Computed values

Calculations on the reaction Ru(dmbd)(CO)3 → Ru(dmbd)(CO)2* + CO (Ru(dmbd)(CO)3 = tricarbonyl(2,3-dimethylbutadiene)ruthenium) at a full inhibitor layer of acetic acid (bound by AcOH + OH* → C2H3O2* + H2O; 3.4 per nm²), less one molecule per cell, on amorphous SiO2 with 4.1 OH per nm² (1.45 nm² cell) with rev-vdW-DF2//r²SCAN+rVV10 (remark: not checked against measurements; one patch of a glass that a learned potential made; the slab has a lower form) yield a saddle-point energy relative to the isolated reactants of 1.13 eV, a transition-state energy relative to the adsorbed state of 1.78 eV, a ΔE_rxn (separated reactants → adsorbed products) of 1.09 eV and a net reaction energy with reactants and products at infinite separation of 1.27 eV.

With ωB97M-V//ωB97X-D3(BJ), we obtain for gaseous Rh(Me-amd)(cod) (name: (1,5-cyclooctadiene)(N,N'-dimethylacetamidinato)rhodium) a Rh 4d contribution to the orbital from which the electron is removed in vertical ionisation of 81 %, a Rh 5s contribution to the orbital from which the electron is removed in vertical ionisation of 7 %, a N 2p contribution to the orbital from which the electron is removed in vertical ionisation of 6 % and a root-mean-square radius of the orbital emptied on vertical ionisation of 1.3 angstrom.

With PW6B95-D3(BJ)//ωB97X-D3(BJ), we obtain for the product complex of the gas-phase protolysis MoCp(CO)2(NO) + CH3OH → Mo(CH3O)(CO)2(NO) + CpH (spin singlet) (remark: not checked against measurements) an enthalpy relative to the separated reactants at 298 K of 80.6 kJ/mol.

With r²SCAN+rVV10, we obtain for polar orthorhombic (Pca2_1) HfO₂, Al on 6.25% of cation sites, Ce on 3.12% of cation sites, compensating O vacancies on 1.56% of O sites (stress-free, one Hf₂₉Al₂CeO₆₃ SQS, homogeneous ferroelectric reversal, oxygen shifting across the cation planes via the Pbcm phase) (remark: includes an atom's hop to another site) a mean displacement of the anion sublattice relative to the cation sublattice of 0.779 angstrom and an effective charge per anion over the polarisation reversal path of -2.03 e.

Calculations on a surface Si atom (bonded to 4 Ni, and to S of the adsorbate; level with the adsorbate-free surface's top heavy atom) beside reacted MeSH (split into CH3S (on Si) and H (on Si)) on NiSi(010) (clean surface, Pnma indexing, b = shortest axis) (surface coverage 0.89 nm⁻²) with r²SCAN ΔSCF on r²SCAN+rVV10 geometries (remark: its lab check passed, but had no case like this; the thin slab distorts; the surface is metastable, as it has a lower form; other products may be lower) yield a Si 2p3/2 binding energy (referenced to the Fermi level, calibrated to one measured line) of 99.46 eV, a Si 2p3/2 BE shift from the substrate signal of -0.11 eV, a Si 2p3/2 initial-state shift vs. the substrate line of 0.02 eV and a relaxation contribution to the Si 2p3/2 chemical shift with respect to the substrate peak of -0.13 eV.

With HSE06 on r²SCAN+rVV10 geometries, we obtain for Si-substituted Pca2₁ ZrO₂, 6.25% of cation sites ((001) film, -3% biaxial strain, one Zr₃₀Si₂O₆₄ SQS, lowest-barrier unconstrained switching path found, 32 f.u.) (remark: not checked against measurements; the path passes a structure below both polar states) a polarization reversal barrier of 11.9 meV per formula unit.

Calculations on Al on Ta's site in a stack of amorphous Al₂O₃ between TaN(001) electrodes with 4.8 more O per nm² (interface 1, first electrode layer from the oxide, 5 nitrogen and 1 oxygen neighbours, N = 8.0×10¹³ cm⁻²) with LAK (remark: one site in one model; only its sign was checked against measurements) yield a change in the barrier to electrons at the gate electrode (positive when the effective work function goes up) of -0.05 eV.

With r²SCAN+rVV10//rev-vdW-DF2, we obtain for the reaction SiH3N(CH3)2* → SiH2N(CH3)2* + H* on Si-terminated PtSi(011) (axes b < a < c) (remark: the same calculation in rev-vdW-DF2 missed its lab check; DFT didn't follow the whole path) an activation energy from the adsorbed reactant of 0.34 eV and an energy of the activated complex relative to the reactant in the gas phase of -1.29 eV.

With B2GP-PLYP-D3(BJ)//ωB97X-D3(BJ), we obtain for the electron-impact fragmentation of PO₂Br gas into the cation POBr⁺ and the atomic anion O⁻ (remark: not checked against measurements) a thermodynamic threshold energy at 0 K of 14.06 eV.

With harmonic transition-state theory on RPBE//rev-vdW-DF2, we obtain for the reaction Ti(CH3)2Cp2* → Ti(cyclo[CCHCHCHCH])(CH3)2(Cp)* + H* on Si-terminated C54-TiSi2(111) (remark: the reactant is unbound in this method, so this means little) a log10 of the forward rate constant in s⁻¹ at 200 °C of -4.3, a log10 of the forward rate constant in s⁻¹ at 300 °C of -1.6 and a log10 of the forward rate constant in s⁻¹ at 400 °C of 0.3.

Calculations on the vacancy-H pair (V_{Si}–Hᵢ) in zinc-blende SiGe (an ordered alloy, charge 0, Cs symmetry, local vibrational mode: the 2nd highest of 3, a bend or wag of H across its bond to Ge) with PBEsol at r²SCAN's lattice yield a harmonic frequency calculated in the 64-atom host supercell with one k-point of 520 cm^-1.

With harmonic transition-state theory on RPBE//rev-vdW-DF2, we obtain for the reaction CH3C(C)C(CH2)(CH3)O* + O* → CH3C(C)C(CH)(CH3)O* + OH* on Ru(0001) a log10 of the forward rate constant in site⁻¹ s⁻¹ at 200 °C and unit coverages of -3.2, a log10 of the forward rate constant in site⁻¹ s⁻¹ at 300 °C and unit coverages of -0.3, a log10 of the forward rate constant in site⁻¹ s⁻¹ at 400 °C and unit coverages of 1.7 and a log₁₀(k_−1/s⁻¹), reverse step, per site with θ = 1 for each reacting adsorbate, T = 300 °C of 4.0.

With ωB97M-V//r²SCAN+rVV10, we obtain for an inhibitor layer of CF3COOH (bound by CF3COOH + NH2* → C2O2F3* + NH3) on a-Si₃N₄ with an areal density of 4.3 per nm² for NH₂ and 4.3 per nm² for NH (1.16 nm² surface unit cell) (remark: r2SCAN+rVV10 missed its lab check on layers' densities and losses; one patch of a glass that a learned potential made; the slab has a lower form) an incremental reaction energy per molecule from 0 to 0.9 molecules per nm² of -0.99 eV, an incremental reaction energy per molecule from 0.9 to 1.7 molecules per nm² of -0.72 eV, an incremental reaction energy per molecule from 1.7 to 2.6 molecules per nm² of -0.63 eV, an incremental reaction energy per molecule from 2.6 to 3.4 molecules per nm² of -0.37 eV and an incremental reaction energy per molecule from 3.4 to 4.3 molecules per nm² of -0.27 eV.

Calculations on an O atom (bonded to 1 Si at 1.61 Å and 1 Hf at 1.94 Å with an angle of 135°; 2.8 Å from the defect's centre; 0.4 Å into the amorphous SiO2 from the interface) at an O vacancy (charge 0; 0.3 Å into the amorphous HfO2 from the interface) in a stack of amorphous HfO2 on amorphous SiO2 with PBEsol ΔSCF on HSE06 geometries (remark: atoms' shifts narrowly missed their lab check; one small model of the interface; includes this model's interface dipole) yield a ΔBE(O 1s) vs. the interior mean of defect-free amorphous HfO₂ of 0.05 eV, an initial-state (IS) core-level shift ΔEIS of O 1s, with the mean binding energy inside the defect-free amorphous HfO₂ taken as zero of -0.58 eV and an O 1s binding energy shift arising from final-state effects, relative to the average line inside the amorphous HfO₂ in the absence of the defect of 0.63 eV.

Calculations on the reaction AlH₂(AsH₃)(g) + e⁻ → AlH(AsH₃)⁺(g) + H(g) + 2e⁻ with CCSD(T)//ωB97X-D3(BJ) (remark: not checked against measurements) yield a thermodynamic threshold energy at 0 K of 9.37 eV.

With r²SCAN, we obtain for heavily doped β-Ga₂O₃ (C2/m) in which Ta occupies 2.5% of the Ga positions (N_Ta = 9.5×10²⁰ cm⁻³) (neutral dopant in a periodic supercell, site coordinated by 6 O, undoped r2SCAN lattice parameters, without SOC) (remark: not checked against measurements) a mean energy of the minority-spin Ta d level in the conduction band (above the valence band edge) of 5.15 eV, a bottom of the minority-spin Ta d level in the conduction band (above the valence band edge) of 4.93 eV, a top of the minority-spin Ta d level in the conduction band (above the valence band edge) of 5.43 eV, an electron occupancy of the spin-down (minority) Ta d level in the conduction band of 0.0 % and a share on Ta of the minority-spin Ta d level in the conduction band of 64 %.

With PBE0-D3(BJ), we obtain for the gas-phase reaction TiF4(thf) → TiF4 + THF (thf: tetrahydrofuran) (remark: not checked against measurements) a bond dissociation enthalpy (BDE) at 298 K of 62.0 kJ/mol and an entropy of reaction at 298 K and 1 bar of 153 J/(mol K).

Calculations on the dissociation of adsorbed C₂H₆ into adsorbed C₂H₅ and H on Mo(110) with harmonic transition-state theory on optB88-vdW//rev-vdW-DF2 (remark: the same calculation in rev-vdW-DF2 missed its lab check on barriers) yield a log10 of the forward rate constant in s⁻¹ at 200 °C of 5.1, a log10 of the forward rate constant in s⁻¹ at 300 °C of 6.2, a log10 of the forward rate constant in s⁻¹ at 400 °C of 7.0, a log₁₀(k_−1/s⁻¹), reverse step, per site with θ = 1 for each reacting adsorbate, T = 300 °C of 2.1 and a log10 of the reaction probability per incident gas molecule at 300 °C of -5.4.

With RPBE + defect scattering theory, we obtain for substitutional Sb in Au (Fm3̄m) a residual resistivity increase per at.% of defects, dilute limit of 6.84 μΩ cm per at.%.

With r²SCAN, we obtain for an O atom (bonded to 1 In and 2 Ga; 3.72 Å from the defect) at an O vacancy (charge +2; the missing O was bonded to 2 In and 1 Ga; nearest metals In at 2.0 Å, In at 2.4 Å, Ga at 2.6 Å, Ga at 3.0 Å and Ga at 3.4 Å) in amorphous In-Ga-Zn oxide (In:Ga:Zn = 3:2:1) (remark: not checked against measurements; a learned potential made the glass; without the cell's charged background, about 0.2 eV higher per unit of positive charge; with the core hole its sign may differ) an O 1s binding energy shift without final-state effects, relative to the O average in the defect-free film of 0.04 eV and an initial-state O 1s core-level shift (CLS) from the same atom's binding energy in the pristine structure of -0.03 eV.

With PBE0-D3(BJ)//ωB97X-D3(BJ), we obtain for the removal of one hydrogen atom from an isolated GeH₂(CF₃) molecule to leave GeH(CF₃) (remark: not checked against measurements) a bond dissociation energy (BDE) at 0 K of 2.32 eV.

With r²SCAN, we obtain for Sn substituting for Al in zinc-blende AlSb (q = +1) a Sn off-site displacement Δr of 0.00 angstrom.

With rev-vdW-DF2//PBE0-D3(BJ), we obtain for the gas-phase reaction HN(CH3)2 → CH3NH + CH3 a 298 K enthalpy of reaction of 336.9 kJ/mol.

With r²SCAN with HSE06 band edges, we obtain for Mo on Ba's site in tetragonal BaTiO3 (P4mm) (with the pure elements as reservoirs) (remark: the perfect host is probably unstable at 0 K; not checked against measurements) a defect formation energy E^f for a mid-gap Fermi level of 3.18 eV and a stable charge state q at midgap EF of 4 e.